Simulation summary

r2SCAN on HSE06 geometries run on BN [F-43m], O on the N site complexed with a B vacancy, charge 0, spin 1, about C3v symmetry, nucleus: B with 4 N at 1.56 Å, 2.88 Å from the atom with the most spin, mean of 6 alike (remark: in a test radical the isotropic part was over 25% off the all-electron value) finished: isotropic ¹¹B hyperfine coupling a = -1.31 MHz, axial ¹¹B hyperfine coupling b (A∥ = a + 2b) = 0.36 MHz